First-principles data

[r²SCAN] FeNiGa (space group F-43m): shear modulus = 47 GPa, Young's modulus = 127 GPa
[r²SCAN] monoclinic AlCoLaO6Y (space group Pc): shear modulus = 111 GPa, Young's modulus = 282 GPa
[r²SCAN+rVV10] monoclinic indium arsenate (space group P2/c): shear modulus = 87 GPa, Young's modulus = 227 GPa
[r²SCAN] hexagonal B12Ti7Tl2 (space group P-6m2): shear modulus = 135 GPa, Young's modulus = 327 GPa
[r²SCAN] orthorhombic Ac2NNi (space group Cmcm): shear modulus = 34 GPa, Young's modulus = 88 GPa
[r²SCAN+rVV10] hexagonal As2Cs3CuNa2 (space group P6_3/mmc): shear modulus = 7 GPa, Young's modulus = 18 GPa
[r²SCAN+rVV10] orthorhombic As2CsNaSi (space group Cmme): shear modulus = 11 GPa, Young's modulus = 27 GPa
[r²SCAN+U] orthorhombic Ba16Cu7LaNbO48Te7 (space group Cmmm): shear modulus = 62 GPa, Young's modulus = 158 GPa
[r²SCAN+rVV10] AuZn4 (space group I4/m): shear modulus = 26 GPa, Young's modulus = 72 GPa
[r²SCAN] cubic Co4Fe3V (space group Im-3m): shear modulus = 119 GPa, Young's modulus = 298 GPa
[r²SCAN] ThZnAsN (space group P4/nmm): shear modulus = 46 GPa, Young's modulus = 116 GPa
[r²SCAN+rVV10] tetragonal O6SnTi2 (space group I4_1/amd): shear modulus = 55 GPa, Young's modulus = 151 GPa